Simulation summary

Crystal	Space group	Theory	Result
BaWO4 (barium tungstate)	I4_1/amd, no. 141	r²SCAN	mean phonon frequency (Ba) 104 cm-1; mean phonon frequency (W) 193 cm-1; mean phonon frequency (O) 427 cm-1
ordered Sb2Se1.5S1.5	P2_1/m, no. 11	r2SCAN+rVV10	mean phonon frequency (Sb) 102 cm-1; mean phonon frequency (Se) 133 cm-1; mean phonon frequency (S) 206 cm-1
OsCl4 (osmium tetrachloride)	Cmmm, no. 65	r2SCAN+rVV10	mean phonon frequency (Os) 144 cm-1; mean phonon frequency (Cl) 215 cm-1
GdScBr6	C2, no. 5	r2SCAN+rVV10	mean phonon frequency (Gd) 104 cm-1; mean phonon frequency (Sc) 213 cm-1; mean phonon frequency (Br) 106 cm-1